Task: estimate the DFT (PBEsol) result for a random distribution of interstitial oxygen in Mo (Im-3m) (concentration of 6.0 per 100 host sites) (remark: not fully relaxed).
Answer: typical distance from O to the nearest O 3.38 Å, typical distance from O to the nearest Mo 1.97 Å and typical distance from Mo to the nearest Mo 2.62 Å

Task: estimate the DD-PBE0 result for Cl on O's site in amorphous In-Ga-Zn oxide (In:Ga:Zn = 1:1:4) (at an O site originally bonded to Ga at 1.84 Å, Zn at 1.99 Å, In at 2.18 Å, Zn at 2.25 Å, Fermi level at the conduction band minimum, against ½Cl2 and ½O2) (remark: a learned potential made the glass; not checked against measurements; one site in one model).
Answer: formation energy (charge +1) 2.43 eV and formation energy (charge -1) 2.48 eV

Task: estimate the rev-vdW-DF2 result for H2_ads → 2 H_ads on Rh(111) (preadsorbed acac, 2.5 nm⁻²) (1.57 nm² cell, acac: acetylacetonate) (remark: not checked against measurements).
Answer: reaction energy (each species adsorbed separately) -0.29 eV

Task: estimate the RPBE//r²SCAN+rVV10 result for the removal of one surface atom as H2O(g) on initially clean bixbyite In2O3(111) after adsorption of 10.1 HF/nm² (1.78 nm² surface cell) (remark: not checked against measurements; a rebuilt layer, which a real surface needn't reach; an upper bound).
Answer: removal energy (at the easiest site found, with any ligands taken from the surface) 0.55 eV

Task: estimate the r²SCAN-D4//ωB97X-D3(BJ) result for the gas-phase dissociation BMe2(OSiH3) → BMe2 + SiH3O (remark: not checked against measurements).
Answer: bond dissociation energy at 0 K 6.08 eV

Task: estimate the DFT (PBEsol) result for RP Ca2HfO4 ((001)-oriented film, 0% in-plane biaxial strain, Pbca phase) (remark: not checked against measurements).
Answer: lowest zone-center optical phonon (28-atom cell, no LO-TO splitting) 66 cm-1 and highest zone-center optical phonon (28-atom cell, no LO-TO splitting) 757 cm-1

Q: What does r²SCAN+rVV10 give for a shorted capacitor of tetragonal (P4mm) PbZr0.5Ti0.5O3 (001) between Pt(001) electrodes (17 cation planes thick, ending in (Zr,Ti)O2, ordered alloy, fcc Pt strained to fit the film, abrupt single-domain model, planes counted from the interface that the polarization points away from) (remark: not checked against measurements)?
A: The density of states at the Fermi level in cation plane 1 is 0.034 per eV per cation, the density of states at the Fermi level in cation plane 2 is 0.0028 per eV per cation, the density of states at the Fermi level in cation plane 3 is 0.00073 per eV per cation, the density of states at the Fermi level in cation plane 4 is 3.9e-05 per eV per cation, the density of states at the Fermi level in cation plane 5 is 1.3e-05 per eV per cation and the density of states at the Fermi level in cation plane 6 is 9.9e-07 per eV per cation.

Task: estimate the r²SCAN ΔSCF on r²SCAN+rVV10 geometries result for a surface F atom (bonded to 2 Hf; 0.4 Å below the adsorbate-free surface's top heavy atom; one of 2 alike) beside intact adsorbed SiMe3Cl on monoclinic HfO2 (-111) surface after fluorination (18.3 × 10¹⁴ F atoms/cm²) (adsorbate coverage of 0.76 per nm²) (remark: its lab check passed, but had no case like this; the surface is metastable, as it has a lower form; a bond of the surface opens).
Answer: core-level F 1s binding energy (from the vacuum level of the adsorbate-free surface, calibrated to one measured line) 692.16 eV